Q: What does LDA give for polar orthorhombic (Pca21) HfO2 with Ce on 12.5% of the cation sites ((001) film at -2% biaxial strain, one quasi-random Hf28Ce4O64 cell, single domain, axis 1 the long one and 3 along the polarization as counted from fluorite) (remark: not checked against measurements)?
A: The effective thin-film piezoelectric coefficient d33,f (substrate-clamped, along the surface normal) is -2.26 pm/V.

Q: What does PBEsol give for polar orthorhombic (Pca21) ZrO2 with Sc on 12.5% of the cation sites and compensating vacancies on 3.12% of the O sites ((111) film at 0% biaxial strain, one quasi-random Zr28Sc4O62 cell, single domain, axis 1 the long one and 3 along the polarization as counted from fluorite) (remark: not checked against measurements; functionals disagree widely)?
A: The effective thin-film piezoelectric coefficient d33,f (substrate-clamped, along the surface normal) is 1.86 pm/V.